Simulation summary

* diindium trioxide (P3121), -1% (11-20) biaxial strain: RPBE calculated smallest direct gap 0.584 eV; vs observed: unstrained In2O3 (cubic, Ia-3): band gap 2.8 eV (direct)
* InAlS3 (P63/mmc), uniaxially strained by +0.5% along [11-20]: DFT (PBEsol) calculated smallest direct gap 1.167 eV
* ruthenium ditelluride (Pa-3), ε_biax = +3% in the (001) plane, all other strains zero: B3LYP calculated smallest direct gap 1.466 eV
* ilmenite-type MnGeO3 (R-3), +2% uniaxial strain along [0001]: DFT (PBEsol) calculated smallest direct gap 1.103 eV